Computed values

Crystal	Space group	Method	Stiffness matrix element C44 [GPa]	Hill-averaged Poisson ratio	vL (polycrystal) [km/s]	Shear sound speed (polycrystalline) [km/s]	ΘD (elastic) [K]
CdZn4Te4S	I-4	Stillinger-Weber (force field)	31.17	0.325	4.338	2.209	244.1